| formula | symmetry | system | theory | surface energy γ [J/m^2] |
|---|---|---|---|---|
| ErPdHg (11-21) | P-62m | another cut of the same face | r2SCAN | 1.10 |
| BaBe2As2 | I4/mmm | (105) surface | r2SCAN+rVV10 | 0.75 |